Computed values

Calculations on Ge2TeS [Pc] with GGA-PBE yield a crystal density of 5.01 g/cc and an atomization energy per atom of 3.37 eV atom⁻¹. Calculations on Ti5VGe2B [Amm2] with r²SCAN yield a crystal density of 5.66 g/cc, an E_compound − E_competing phases of 8 meV/atom, an atomization energy per atom of 5.33 eV atom⁻¹ and a DOS(EF) of 0.39 per eV per atom. Calculations on NbVO4 [I41md] with r²SCAN yield a crystal density of 5.22 g/cc, an E_compound − E_competing phases of -28 meV/atom and an atomization energy per atom of 6.56 eV atom⁻¹. With r2SCAN+rVV10, we obtain for CuWCl6 [R3] a crystal density of 4.10 g/cc, an E_compound − E_competing phases of 19 meV/atom and an atomization energy per atom of 3.53 eV atom⁻¹. With r2SCAN+U, we obtain for GaTiF6 [P-1] a crystal density of 3.84 g/cc and an E_compound − E_competing phases of 0 meV/atom. With r²SCAN, we obtain for K2UTcO6 [P4/mmm] a crystal density of 6.11 g/cc, an E_compound − E_competing phases of 81 meV/atom, an atomization energy per atom of 5.49 eV atom⁻¹ and a DOS(EF) of 0.36 per eV per atom. With r²SCAN, we obtain for K3Pb2F11 [I4/mmm] a crystal density of 4.12 g/cc and an atomization energy per atom of 3.61 eV atom⁻¹. With r2SCAN+rVV10, we obtain for Ni5Te3 [I4/mmm] a crystal density of 8.25 g/cc, an E_compound − E_competing phases of 61 meV/atom, an atomization energy per atom of 4.10 eV atom⁻¹ and a DOS(EF) of 0.71 per eV per atom. As measured, Rb2Se (Fm-3m) has a density of 3.22 g/cm³ (cubic, 298 K) and a cohesive energy of 2.78 eV per atom (heats of formation). Calculations on antifluorite Rb2Se [Fm-3m] with r²SCAN yield a crystal density of 3.18 g/cc, an E_compound − E_competing phases of -180 meV/atom and an atomization energy per atom of 2.60 eV atom⁻¹. Calculations on Y4CuSn3 [I-42m] with r²SCAN yield a crystal density of 6.27 g/cc, an E_compound − E_competing phases of 261 meV/atom, an atomization energy per atom of 4.31 eV atom⁻¹ and a DOS(EF) of 0.66 per eV per atom. Calculations on Cs3SrTlSn3 [P21/m] with r²SCAN yield a crystal density of 4.65 g/cc and an atomization energy per atom of 2.36 eV atom⁻¹. Calculations on PrAuBi2 [P4/nmm] with r2SCAN+rVV10 yield a crystal density of 11.58 g/cc, an E_compound − E_competing phases of 53 meV/atom and a DOS(EF) of 0.29 per eV per atom.